When the reaction O-H* + O-NbF4* → (O)2NbF3* + HF (later ligand exchange; following O-H* + NbF5 → O-NbF4* + HF; the grafted Nb is bonded to one O and one OH of the surface) on amorphous SiO₂ with an areal OH density of 4.1 groups/nm² (1.45 nm² cell) is calculated with ωB97M-V//r2SCAN+rVV10 with a CCSD(T) cluster correction (remark: r2SCAN+rVV10 missed its lab check on barriers; a lower path may exist; one patch of a glass that a learned potential made; the saddle may be that of another motion), the barrier height is 1.07 eV, the reverse activation energy from the adsorbed products is 0.02 eV and the overall barrier height, largest energy difference between any state and a later, higher one, counting desorption is 1.33 eV.